| Crystal | Symmetry | System | Functional | Remark | Result | measured |
|---|---|---|---|---|---|---|
| GdGa2AlO6 (gadolinium gallium aluminum oxide) | R3 | in the InGa2AlO6 lattice | PBEsol | - | m_e* 0.37 m₀ | - |
| platinum ditelluride | - | 2D sheet, +1% equibiaxial in-plane strain | optB88-vdW | without LO-TO splitting | highest phonon wavenumber at q = 0 (without LO–TO splitting) 171 cm^-1 | - |
| cubic SRO | - | - | PBE | - | crystal density 6.297 g/cm^3; average nearest-neighbor distance 2.148 Å; a-axis lattice constant 3.967 Å; average distance from the Ru site to its 6 nearest neighbors 1.983 Å | SrRuO3 (orthorhombic, Pnma): density 6.484 g/cm³ |
| ScGaZnO4 (scandium gallium zinc oxide) | R3m | -1.5% uniaxial deformation along [11-20] | PBE | - | m_e* 0.33 m₀ | - |